V2MoO8 (vanadium molybdenum oxide) (Cmm2, no. 35) by DFT-PBEsol => computed band gap 0.70 eV
intermetallic IrCu7 (P4/mmm, no. 123) by PET-OMat-S (machine-learned potential) (remark: without LO-TO splitting) => highest zone-center phonon frequency 240 cm-1
HfGe2 (I4/mmm) by M06-SX => density of states within about 0.2 eV of the Fermi level 0.468 states/eV per atom, mean Fermi velocity 8.243 10⁵ m/s
ZnPtF6 (P-31c) by DFT-r2SCAN => elastic constant C33 101.8 GPa, elastic constant C44 42.33 GPa, Poisson's ratio (Hill average) 0.271, longitudinal speed of sound in a polycrystal 3.730 km/s, transverse speed of sound in a polycrystal 2.089 km/s, elastic Debye temperature 301.4 K
intermetallic Ir5GaAl4 (P4/mmm, no. 123) by DFT-HSE06 => bulk modulus 256 GPa
ZrTiSe3Te (Cm, no. 8), biaxially strained by -2% in the (100) plane by r2SCAN+rVV10 => lattice constant a 14.22 Å, lattice constant b 3.654 Å, lattice constant c 6.339 Å, density 5.648 g/cm³, mean distance to the nearest neighbour 2.612 Å, shortest distance from Se to its first shell of neighbours 2.546 Å
intermetallic HfCrPt6 (P4/mmm, no. 123) by DFT-PBEsol => density of states within about 0.2 eV of the Fermi level 0.981 states/eV per atom, spin polarisation near the Fermi level 56.03 %, largest spin moment on one atom 2.914 μB, magnetocrystalline anisotropy (positive for an easy axis) 0.072 meV/atom, magnetocrystalline anisotropy per volume (positive for an easy axis) 0.763 MJ/m³, orbital moment of the most magnetic element 0.141 μB
intermetallic YAl (Cmcm, no. 63) by DFT-PBEsol => bulk modulus 62 GPa
intermetallic Cu4Al3 (C2/m, no. 12) by optPBE-vdW (remark: doubtful: it includes the strain energy of another functional's geometry) => formation energy -0.13 eV/atom
intermetallic Co4Pd5PtNi2 (P1, no. 1), ordered P1 structure with 35% unlike-atom pairs by HISS => computed band gap 0.00 eV
Mn7NiN2 (manganese nickel nitride) (P4/mmm, no. 123), constrained to the Mn7PdN2 lattice by BEEF-vdW (remark: doubtful) => density of states within about 0.2 eV of the Fermi level 0.875 states/eV per atom, spin polarisation near the Fermi level -22.80 %, largest spin moment on one atom 3.130 μB
intermetallic Ti2WSn (Cmcm, no. 63) by DFT-r2SCAN => density of states within about 0.2 eV of the Fermi level 0.341 states/eV per atom